Simulation summary

Calculations on delafossite CuNbN2 with HSE06 with spin-orbit coupling yield an excess of the least direct gap over the band gap by HSE06 with spin-orbit coupling of 0.33 eV and a narrowing of HSE06's band gap by spin-orbit coupling of 0.05 eV.